Simulation summary

phonons alone in r²SCAN, at 300 K run on Sc4As3Se [Cmmm, #65] finished: conduction-electron mean free path at 300 K calculated with r2SCAN plus any correction for spin-orbit interaction = 14.3 nm, intrinsic (phonon-limited) resistivity ρ_e-ph at T = 300 K (r²SCAN plus SOC correction, if any) = 16.50 uOhm cm
r²SCANh run on MgGa6Al5Nb3O24 [Cm, #8] finished: low-frequency dielectric constant = 14.4
DFT-r2SCAN run on Li2PdSi [F-43m, #216] finished: net spin moment = 0.00 μB per atom
HSE06 with spin-orbit coupling where it matters, averaged at 300 K run on vacancy-ordered double perovskite cesium hexaiodoplatinate(IV), carriers: holes finished: ⟨m_h*⟩ (HSE06) = 1.43 m_e